Calculated properties

Q: What does PBE give for Si₃Ge₂Sn in P3m1, trigonal (+1% uniaxial deformation along [0001], cell otherwise fixed)?
A: The electronic DOS in a window of about ±0.2 eV centered on the Fermi energy is 0.074 states/eV per atom, the E_strain is 1.033 meV/atom and the tension-positive uniaxial stress is 1.399 GPa.